{"formula": "Co3AgPt2Sb6", "sg": "R-3", "xc": "r²SCAN", "atomic volume [A^3/atom]": 18.9}